Calculated properties

compound & space group & system & method & remark & result \\
\hline
hydroxylated (-111) surface of monoclinic HfO$_{2}$ with 2.3 terminal and 2.3 bridging OH groups per nm² & - & F atom (bonded to Cl, and to Hf of the surface) of intact adsorbed ClF3, areal coverage of 0.76 per square nanometer & r2SCAN ΔSCF on r2SCAN+rVV10 geometries & not checked against measurements; partly dissociated, with a bond stretched by over 18%; at best metastable, as a reacted form is lower; less sure, as electrons probably drifted into a level that the hole pulls down & F 1s BE relative to that of F bound to Cl in ClF$_{3}$ vapor (1.71 Å from the adjacent heavy atom) -1.44 eV; final-state (screening) part of the F 1s shift (relative to F bonded to Cl in gaseous ClF3, 1.71 Å from its heavy neighbour) -2.34 eV \\
alpha-quartz silicon(IV) oxide & P3$_{2}$21 & complex of C incorporated on the O sublattice and interstitial F, charge -1, atom: F with 1 C at 1.46 Å, part of the defect & r2SCAN ΔSCF & such values missed their lab check, which had only other elements & F 1s core-level shift with respect to F_O in the +1 charge state -6.47 eV; initial-state component of the F 1s XPS chemical shift, referenced to fluorine substituting for oxygen in the +1 charge state -5.77 eV; final-state screening term in ΔE$_{B}$(F 1s) relative to F_O(q = +1) -0.70 eV \\